Calculations on the gas-phase abstraction Cu(acac)2 + OH → Cu(CH3C(O)CHC(CH2)O)(acac) + H2O (acac: acetylacetonate) with r2SCAN-D4//ωB97X-D3(BJ) (remark: the same calculation in ωB97M-V missed its lab check on transition metals' reaction enthalpies) yield a reaction enthalpy at 298 K of -106.0 kJ/mol.
Calculations on Al2Ti [Cmmm] (stoichiometric crystal, with the a axis shorter than b) with RPBE + transition-state theory with r2SCAN vibrations (remark: the same calculation in r2SCAN missed its lab check on diffusion in compounds; a lower path may exist) yield a Arrhenius activation energy at 300 °C of the net-transport (not tracer) diffusivity of Al (along b) of 3.08 eV, a log10 of the net-transport (not tracer) diffusivity of Al in cm²/s at 100 °C (along b) of -42.1, a log10 of the net-transport (not tracer) diffusivity of Al in cm²/s at 300 °C (along b) of -27.6 and a log10 of the net-transport (not tracer) diffusivity of Al in cm²/s at 400 °C (along b) of -23.6.
With ωB97M-V//ωB97X-D3(BJ), we obtain for the electron-impact fragmentation of RuHF gas into the cation RuF⁺ and the atomic anion H⁻ (remark: not checked against measurements; a ground state's spin is unsure) a thermochemical threshold energy at 0 K of 10.10 eV.
With DFT (LDA), we obtain for wurtzite ZnO with Be on 25% of the cation sites ((0001) film at +2% biaxial strain, one quasi-random Zn36Be12O48 cell) (remark: not checked against measurements) an electromechanical coupling kt² of 9.9 %.
Calculations on Co on Si's site in 4H-SiC [P63mc] (4H polytype, hexagonal (h) Si site, charge -2, 3 unpaired electrons, no free-carrier scattering, 1e20 defects/cm³, averaged over directions) with r2SCAN + T-matrix and Boltzmann transport (remark: this method missed its lab check on dopants that give free carriers; the defect's scattering is probably a little low; leaves out scattering by the defect's spin or reorientation) yield a lattice thermal conductivity at 300 K (free paths limited by boundaries to 20 nm) of 24.7 W/(m K), a lattice thermal conductivity at 300 K (free paths limited by boundaries to 100 nm) of 52.3 W/(m K) and a lattice thermal conductivity at 300 K (free paths limited by boundaries to 1000 nm) of 97.8 W/(m K).
With HSE06 ΔSCF, we obtain for an O atom (bonded to 2 Si at 1.62 to 1.63 Å with an angle of 139°; 3.2 Å from the defect's centre; 3.5 Å into the amorphous SiO2 from the interface) at interstitial C (charge -1; spin moment 1 μB; 4.5 Å into the amorphous SiO2 from the interface) in a stack of SiO2 on (11-20)-oriented SiC (4H polytype) (remark: atoms' shifts narrowly missed their lab check; one small model of the interface; the mean of any spin-split line) a core-level O 1s binding-energy shift (relative to the same atom without the defect) of -0.31 eV.
Calculations on the band of the umbrella of CH3 bonded to Si (3 modes per cell) at the reacting site after the step Si-H* + SiMe3(NMe2) → Si-SiMe3* + HNMe2 on Si(111) with each topmost Si atom capped by a single H (cell covering 1.2 square nanometres) with r2SCAN+rVV10 (remark: not checked against measurements; this method's intensities are noisy on Si and Ge, and weak ones by twofold or more; the product may have lower forms) yield an infrared intensity (per cell, field normal to the surface) of 2.8 km/mol.
Calculations on an In atom (bonded to 5 O and 1 H; to 5 O without the defect; 1.96 Å from the defect) at interstitial H (charge -1; as H on metal; nearest metals Ga at 1.6 Å, In at 2.0 Å, Ga at 2.9 Å, Ga at 3.1 Å and Ga at 3.1 Å) in underdense amorphous InGaZnO4 of density 5.24 g/cm³ with DFT-r2SCAN (remark: not checked against measurements; a learned potential made the glass; usually not the lowest form at this charge; without the cell's charged background, about 0.2 eV higher per unit of positive charge; with the core hole its sign may differ) yield an initial-state In 1s binding-energy shift (relative to its element's mean in the defect-free film) of 0.04 eV and an initial-state In 1s binding-energy shift (relative to the same atom without the defect) of -0.29 eV.
Calculations on a neutral H atom interacting with a neutral Ga atom in vacuum (lowest state found, referenced to the free atoms) with scalar-relativistic MP2 (remark: not checked against measurements) yield an interaction energy (0.25 Å apart) of 414.1 eV, an interaction energy (0.3 Å apart) of 267.1 eV, an interaction energy (0.35 Å apart) of 179.9 eV, an interaction energy (0.4 Å apart) of 126.1 eV, an interaction energy (0.45 Å apart) of 91.44 eV and an interaction energy (0.5 Å apart) of 68.18 eV.
With PBEsol ΔSCF on r2SCAN+rVV10 geometries, we obtain for a surface Si atom (bonded to 3 O, and to Cl of the adsorbate; 1.5 Å below the adsorbate-free surface's top heavy atom) beside reacted SiCl4 (split into Cl3Si (on O) and Cl (on Si)) on dried amorphous SiO2, with strained, exposed Si and 1.4 free OH per nm² (coverage 0.69 per nm²) (remark: its lab check passed, but had no case like this; one small patch, and a learned potential made the glass; the surface is metastable, as it has a lower form; other products may be lower) a core-level Si 2p3/2 binding energy (from the vacuum level of the adsorbate-free surface, calibrated to one measured line) of 108.88 eV and a core-level Si 2p3/2 binding-energy shift (relative to the substrate's own line) of 0.31 eV.
With ωB97M-V//ωB97X-D3(BJ), we obtain for the gas-phase dissociation GeH(NMe2)⁺ → Ge(NMe2) + H⁺ (remark: not checked against measurements) a dissociation energy at 0 K of 8.06 eV.
Calculations on the aqueous hydrolysis step [MoO(OH)4]⁻ + H2O → [MoO(OH)5]²⁻ + H⁺ with PBE0-D3(BJ)/SMD//B3LYP-D4 with 12 explicit outer waters (remark: the same calculation in ωB97M-V/SMD missed its lab check; the method's mean absolute error on like measurements is 2.2 log units) yield a pKa at 25 °C of 14.8.
With DFT-r2SCAN, we obtain for a free-standing 0.74 nm thick (111) film of NiAl [Pm-3m] (9 atomic layers, both faces Al-terminated, with 7.1 H atoms/nm² adsorbed in an ordered layer on the top face, 300 K, current along [1-21]) (remark: not checked against measurements) a ballistic conductance per width (Fermi level shifted by -0.2 eV) of 8.00 G₀/nm, a ballistic conductance per width (Fermi level shifted by -0.1 eV) of 6.74 G₀/nm, a ballistic conductance per width (Fermi level shifted by +0.1 eV) of 7.83 G₀/nm and a ballistic conductance per width (Fermi level shifted by +0.2 eV) of 7.31 G₀/nm.
Calculations on H_i in a-In-Ga-Zn-O (In:Ga:Zn = 2:2:1) (q = -1, H attached to an O that binds Zn at 2.01 Å, In at 2.14 Å and In at 2.54 Å, with the second-nearest O 2.03 Å from H) with DFT-r2SCAN (remark: a learned potential made the glass; this method's wavenumbers just missed their lab check) yield a harmonic O-H stretch wavenumber of 3437 cm-1, a O-H bond length of 0.981 Å and a Bader charge of H of 0.61 e.
With PBE0-D3(BJ), we obtain for the gas-phase reaction MoCpEt(CO)3 + NH3 → MoCp(NH2)(CO)3 + C2H6 a magnitude of the transition state's imaginary frequency of 1478 cm-1, a N-H distance in the transition state (breaking bond) of 1.354 Å, a Mo-C distance in the transition state (breaking bond) of 2.362 Å, a C-H distance in the transition state (forming bond) of 1.374 Å and a Mo-N distance in the transition state (forming bond) of 2.174 Å.
With ωB97X-D3(BJ), we obtain for the gas-phase reaction SiCl3(CH2CH2CH3) + Si(OH)2(OSiH3)2 → Si(OH)(OSiH3)2(OSiCl2(CH2CH2CH3)) + HCl (second reactant: a molecular model of a geminal silanol; surface modeled: silica) a Si-O distance (new bond in the first product) of 1.62 Å, a Si-O Mayer bond order (new bond in the first product) of 1.21, a Hirshfeld charge on the Si at the reaction site in the first product of 0.44 e, a H-Cl distance (new bond in the second product) of 1.28 Å and a H-Cl Mayer bond order (new bond in the second product) of 0.99.